Simulation summary

inverse Heusler GaFeTi2 (space group F-43m, #216); DFT (PBEsol); E_f: -0.27 eV atom⁻¹
SnGaCa (space group P63/mmc, #194); AM05 (remark: doubtful: it includes the strain energy of another functional's geometry); E_f: -0.54 eV atom⁻¹
PtCaSi3 (space group Cmmm, #65); DFT (PBEsol); E_f: -0.65 eV atom⁻¹
CaTiN2 (space group P3m1); r2SCAN meta-GGA; E_f: -1.35 eV atom⁻¹
AlLi7 (space group P-1, #2); DFT-LDA; E_f: -0.07 eV atom⁻¹
Sr2AgO2Cl (space group R-3m); DFT (PBEsol); E_f: -2.13 eV atom⁻¹
Zr2Y2Se3S3 (space group Pm, #6); MACE-MPA-0 (machine-learned potential); E_f: -1.63 eV atom⁻¹
CuEr2BaO5 (space group Immm, #71); DFT (PBEsol); E_f: -2.63 eV atom⁻¹
Co2Zr2TiHfSi6 (space group Cm, #8); r2SCAN-L (remark: doubtful: it includes the strain energy of another functional's geometry); E_f: -0.30 eV atom⁻¹
Bi2Te3-type In2Te3; rVV10; E_f: -0.24 eV atom⁻¹ [expt.: In2Te3 (cubic, F-43m): formation enthalpy -191 kJ/mol]
YGe2 (space group P6/mmm); SevenNet-0 (machine-learned potential); E_f: -0.52 eV atom⁻¹
Ni3Mn3Li5Mg (space group Imm2, #44); DFT (PBEsol); E_f: 0.34 eV atom⁻¹
AgNb2Te4 (space group P3m1, #156); HSE06 hybrid DFT (remark: doubtful: it includes the strain energy of another functional's geometry); E_f: -0.46 eV atom⁻¹
Pd2Ag3Ti3 (space group R-3m, #166); SevenNet-l3i5 (machine-learned potential); E_f: -0.10 eV atom⁻¹
YAgSeTe (space group R-3m); GAM (remark: doubtful: it includes the strain energy of another functional's geometry); E_f: -0.68 eV atom⁻¹
SrCu3Si4O12 (space group Im-3); vdW-DF2; E_f: -2.06 eV atom⁻¹
NaAlSiO4 (space group I-4); rSCAN; E_f: -3.03 eV atom⁻¹ [expt.: NaAlSiO4 (phase not stated): formation enthalpy -2092.8 kJ/mol (298 K)]
La6As3PSe2 (space group C2/m, #12); r2SCAN meta-GGA; E_f: -2.04 eV atom⁻¹
PbZnSSe (space group P63mc); DFT-LDA (remark: doubtful: it includes the strain energy of another functional's geometry); E_f: -0.46 eV atom⁻¹
GeSe (space group Pmma, #51); MACE-MPA-0 (machine-learned potential) (remark: doubtful: it includes the strain energy of another functional's geometry); E_f: -0.20 eV atom⁻¹ [expt.: GeSe (Pnma): formation enthalpy -50.3 kJ/mol, or -0.26066 eV/atom (298.15 K)]
HfZrTaSe6 (space group R3); optB88-vdW; E_f: -1.21 eV atom⁻¹
Au4TeSeS6 (space group P1); r2SCAN meta-GGA; E_f: 0.05 eV atom⁻¹
Sc6RuSe2 (space group P-62m); HSE06 hybrid DFT (remark: doubtful: it includes the strain energy of another functional's geometry); E_f: -0.94 eV atom⁻¹
Zn3Mg3S2Se4 (space group P3m1, #156); PET-MAD-S 1.6 (machine-learned potential); E_f: -1.23 eV atom⁻¹
Ga2In2AsSb3 (space group P3m1, #156); PET-OMat-S (machine-learned potential); E_f: -0.11 eV atom⁻¹
Mn3Ge (space group I4/mmm, #139); optB88-vdW (remark: doubtful: it includes the strain energy of another functional's geometry); E_f: -0.05 eV atom⁻¹
Ca2TeSe2 (space group I4/mmm, #139); HSE06 hybrid DFT; E_f: -1.54 eV atom⁻¹
Sr3Mg2Ag2As4 (space group P-3m1); r2SCAN meta-GGA; E_f: -1.03 eV atom⁻¹
BiTlS2 (space group R3m, #160); RPA@r2SCAN (remark: doubtful: it includes the strain energy of another functional's geometry); E_f: -0.54 eV atom⁻¹
Co2Ti5Ta (space group P-4m2, #115); vdW-DF-cx (remark: doubtful: it includes the strain energy of another functional's geometry); E_f: -0.16 eV atom⁻¹
Ni2IrPdGe2 (space group P-6m2, #187); rVV10; E_f: -0.10 eV atom⁻¹
Cs2HAuCl6 (space group I4/mmm); HSE06 hybrid DFT; E_f: -1.14 eV atom⁻¹